Simulation summary

When BaSrTl4Se4 (space group P2/m) is calculated with rVV10, the softest optical mode frequency at q = 0 (negative if unstable) is 33.94 cm⁻¹. When Nb3Al2Mo4 (space group P-3m1, trigonal) (-4.5% uniaxial strain along [1-100], other dimensions held) is calculated with r2SCAN, the calculated VBM–CBM gap is 0.00 eV. When V6SnGe (space group Pm-3, cubic) is calculated with SevenNet-0 (machine-learned potential), the compression modulus is 163 GPa. When Ag6Cu3AlIn2 (space group C2/m, monoclinic) is calculated with BEEF-vdW (remark: doubtful: it includes the strain energy of another functional's geometry), the E_f is 0.08 eV/atom. We ran PET-OMat-S (machine-learned potential) on NbFeAs (space group P-62m, hexagonal) (remark: not the ground state) and found that its compression modulus is 154 GPa. When RaCaScSbO6 (space group F-43m, cubic) is calculated with PET-MAD-S 1.6 (machine-learned potential), the V/N is 13.6 Å^3/atom. When TaNbRh6 (space group P4/mmm) is calculated with HSE12, the calculated VBM–CBM gap is 0.00 eV. When tetragonal scheelite BiVO4 (+1.6% biaxial strain in the (001) plane) is calculated with TASK, the CBM effective mass is 1.25 m_e. We ran MS-PBEl on YScAu2Sn2 (space group P3m1, trigonal) (remark: doubtful: the average over energy may be far from the value at the Fermi level itself, and can even change the other way) and found that its density of states within about 0.2 eV of the Fermi energy is 0.211 states/eV per atom. When TaRh2Al5 (space group Cm, monoclinic) is calculated with PET-OMAD-S (machine-learned potential), the G_VRH is 50.04 GPa, the VRH Young's modulus is 134.6 GPa, the Poisson's ratio (Voigt–Reuss–Hill average) is 0.345, the longitudinal acoustic velocity (polycrystalline average) is 5.384 km/s, the transverse wave speed cT in a polycrystalline solid is 2.618 km/s and the θD from elastic constants is 356.4 K. When CaRhO6Br (space group P312, trigonal) is calculated with PBEsol (remark: doubtful), the static dielectric constant ε0 is 21.2. When Ca2IrBiO6 (space group R-3, rhombohedral) is calculated with HSE06 (remark: doubtful: the run may have ended in a false, metastable or unconverged electronic or spin state), the compression modulus is 133 GPa. We ran SevenNet-0 (machine-learned potential) on Cu2ZnZrSe4 (space group I-42m, tetragonal) and found that its compression modulus is 55 GPa. When Ca2AuO2I (space group R-3m, rhombohedral) (+1.5% biaxial strain in the (10-10) plane) is calculated with HSE06, the optical absorption threshold at 10 per micron is 4.012 eV, the R(589 nm) is 13.40 %, the refractive index at 589 nm is 2.155, the 589 nm extinction coefficient is 0.000, the refractive index at 193 nm is 2.304 and the 193 nm extinction coefficient is 1.063. When Cu2HgSnSe2S2 (space group Fmm2, orthorhombic) (+1.6% biaxial strain in the (001) plane) is calculated with HSE06, the calculated Eg^dir is 0.539 eV. When α-B2O3 (-1.5% uniaxial strain along [0001]) is calculated with HSE06@PBE, the calculated Eg^dir is 8.812 eV.